Simulation summary

According to HSE06 hybrid DFT, iron-doped ZrO2, monoclinic P21/c polymorph, 18.8% cation-site substitution, 4.69% of O sites vacant as compensation (σ = 0, single SQS configuration, Zr26Fe6O61) (remark: not checked against measurements; an electronic state is unsure) has a mean high-frequency relative permittivity of 4.55.
At the r2SCAN+rVV10 level, antipolar orthorhombic (Pbca) ZrO2 with Si on 6.25% of the cation sites (clamped to the polar phase's (001) plane at -2% biaxial strain, in its own lowest orientation, one quasi-random Zr30Si2O64 cell) (remark: not checked against measurements) shows an energy difference from the polar Pca2_1 film, E − E_film(Pca2_1) of -3.6 meV per formula unit.
At the CCSD(T)//ωB97X-D3(BJ) level, the gas-phase dissociative ionization e⁻ + BH3(NCMe) → BH2(NCMe) + H⁺ + 2 e⁻ (NCMe: acetonitrile) (remark: not checked against measurements) shows a minimum energy thermochemically required for the reaction at 0 K of 16.87 eV.
According to rev-vdW-DF2//r2SCAN+rVV10, the reaction Br(g) → Br(surface) on initially clean Al(110) after adsorption of 4.4 Br atoms per nm² (0.90 nm² slab cell) (remark: r2SCAN+rVV10 missed its lab check) has a mean reaction energy between zero coverage and this coverage of -3.23 eV.